DFT results

InGa7Sb8 [F-43m], (110) surface; r2SCAN meta-GGA; r2SCAN E_ads(CH₄, molecular): -0.09 eV
FeMn₄BaGe₂Sb [P4/mmm]; r2SCAN meta-GGA (remark: the magnetic order is undecided); maximum on-site magnetic moment: 3.65 μB; μ_0M_s: 0.00 T; unsigned degree of spin polarisation at EF: 0.00 %; energy of the lowest non-ferromagnetic order relative to the ferromagnetic state: -2 meV per magnetic atom
barium oxide [P6₃/mmc], K substituting for Ba; the study of a defect (r²SCAN, against HSE06's band edges, with one trapped carrier's self-interaction removed); formation energy of the defect with the Fermi level at mid-gap, under growth conditions that favour it: -0.46 eV
Rb₃TlSn₄O₆ (rubidium thallium tin oxide) [R3]; HSE06 with spin-orbit coupling; Eg,dir − Eg (HSE06+SOC): 0.25 eV; SOC-induced band gap narrowing (HSE06): 0.19 eV
K3TiS3 [Cmce]; r2SCAN meta-GGA; shear elastic modulus: 9 GPa; elastic modulus (E): 25 GPa
Mg₆Cd₂₃SnSe₃₀ (magnesium cadmium tin selenide) [P1]; HSEsol; net spin moment: 0.00 μ_B/atom
Zn3B4O9 [Cmm2]; HSE06 hybrid DFT; ΔHf: -2.10 eV per atom
YNb₃O₆ (yttrium niobium oxide) [P6₃/mcm]; HSE06 hybrid DFT; calculated bandgap: 2.01 eV